Simulation summary

Compound  Symmetry  Case  Method  Remark  Surface energy [J/m2]
PtPd6Ag2  C2/m  (100) surface, 16.6 Å film  r2SCAN  -  1.5
NiCu5Al4  Cm  (010) surface, 6.1 Å film  PBEsol  -  1.6
KMgSbCl6  P312  (11-20) surface, 10.0 Å film  PET-OMAD-S+D3(BJ) (machine-learned potential)  -  0.3
CaAu2GaGe  P4/nmm  (100) surface plane, 6.4 Å film  PET-OMAD-S (machine-learned potential)  -  0.8
Y3Bi2S  P-3m1  (11-20) surface plane, 8.4 Å film  vdW-DF2  doubtful: it includes the strain energy of another functional's geometry  0.8
YCoGe2  Cmcm  (100) surface plane, 4.1 Å film  LDA  doubtful: it includes the strain energy of another functional's geometry  1.5
Ba2Bi2S5  C2/m  (110) surface plane, 9.7 Å film  r2SCAN  -  0.4
La5AuSn2  Pbam  (010) surface, 12.8 Å film  BEEF-vdW  doubtful: it includes the strain energy of another functional's geometry  0.9
Zr3AlN  Cmcm  (110) surface plane, 12.8 Å film  r2SCAN  -  2.2
ZnSb2  P2_1/c  (001) surface plane, 8.6 Å film  vdW-DF2  doubtful: it includes the strain energy of another functional's geometry  0.5
CaAuIn2  Cmcm  (010) surface plane, 10.8 Å film  MACE-MPA-0 (machine-learned potential)  -  0.6
MoPd3  R-3m  (11-20) surface, 4.1 Å film  r2SCAN  -  2.0
Cd2ZnS3  P6_3mc  (10-10) surface plane, 3.5 Å film  r2SCAN  -  0.3
L12 Pt3Al  -  (311) surface plane, 7.0 Å film  MS1  doubtful: it includes the strain energy of another functional's geometry  2.4
LaPbSbO6  P312  (11-20) surface plane, 5.5 Å film  HSE06  -  1.0
CuSbTe  Pnma  (100) surface plane, 12.8 Å film  PBEsol  -  0.4
CaIr2SiGe  P4/nmm  (100) surface, 4.1 Å film  r2SCAN  -  1.4
SrOs2O6  P-31m  (11-20) surface, 10.6 Å film  PBEsol  doubtful: the cells may differ in a second way, such as a distortion that only some of them made, so their differences needn't come from the stated change  0.8
CaCu8As4  I4/m  (101) surface plane, 3.6 Å film  r2SCAN  -  0.9
TiW3N4  Imm2  (100) surface, 7.1 Å film  HSE12s  doubtful: it includes the strain energy of another functional's geometry  2.6
Ta2WMoP4  P-6m2  (11-20) surface plane, 4.9 Å film  SevenNet-0 (machine-learned potential)  -  1.6
BaScTe3  C2/m  (001) surface plane, 8.1 Å film  WC  doubtful: it includes the strain energy of another functional's geometry  0.5
Fe2Rh2Pt5  Fmmm  (001) surface plane, 11.5 Å film  PET-OMat-S (machine-learned potential)  -  2.2
TaMn2B4  Immm  (010) surface plane, 6.2 Å film  HSE06  doubtful: it includes the strain energy of another functional's geometry  3.4
Y4AlCl5  C2/m  (010) surface, 3.7 Å film  AM05  doubtful: it includes the strain energy of another functional's geometry  0.6
Hf5Ru4Co  P4/mmm  (101) surface plane, 9.4 Å film  HISS  doubtful: it includes the strain energy of another functional's geometry  2.9
NbV2Ga2  C2/m  (001) surface, 9.7 Å film  PET-OMat-S (machine-learned potential)  -  2.2
Pd2AuCu3  P4/mmm  (110) surface plane, 8.6 Å film  HSE12s  doubtful: it includes the strain energy of another functional's geometry  1.2
Nb3W4Mo  P4mm  (110) surface, 11.2 Å film  r2SCAN  -  3.0
Ti2AlC  R3m  (11-20) surface plane, 6.1 Å film  HISS  doubtful: it includes the strain energy of another functional's geometry  2.7
Ir2Rh  P-3m1  (10-10) surface plane, 9.3 Å film  r²SCAN+SOC  -  2.9
Au8Zn2Sn  C2/m  (100) surface plane, 7.1 Å film  SevenNet-l3i5 (machine-learned potential)  -  0.7